Formula & Symmetry & Method & Volume-normalized absorption cross section of a small nanosphere in water (400–700 nm) [μm²/μm³] & Volume-normalized absorption cross section of a small nanosphere in water (700–1350 nm) [μm²/μm³] \\
\hline
monoclinic Ba$_{2}$Pd$_{2}$Zn & C2/c & r²SCAN & 23 & 7.3 \\
tetragonal LaPt$_{3}$Ge & P4mm & r²SCAN & 17 & 4.4 \\
tetragonal YCuSb$_{2}$ & P4/nmm & r²SCAN & 13 & 6.0 \\
monoclinic MgSc$_{5}$S$_{6}$ & C2/m & r²SCAN & 47 & 6.7 \\
tetragonal Sc$_{4}$Ir$_{5}$Al & P4/mmm & r²SCAN & 20 & 4.5 \\
Ni7Zn2Ga3 & Fmmm & r²SCAN & 23 & 4.9 \\
tetragonal scandium digermanide (ScGe$_{2}$) & I4$_{1}$/amd & r²SCAN & 15 & 4.8 \\
NaEuTl2 & Fm-3m & r²SCAN & 28 & 3.5 \\
tetragonal Pd$_{6}$GaTe & P4/mmm & r²SCAN & 13 & 2.9 \\
SrY2S3 & Immm & r²SCAN & 43 & 13 \\
orthorhombic Y$_{5}$ScCu$_{6}$ & Immm & r²SCAN & 30 & 6.8 \\
orthorhombic Sr$_{2}$Pd$_{5}$Pt$_{5}$ & Pmmm & r²SCAN & 17 & 4.2 \\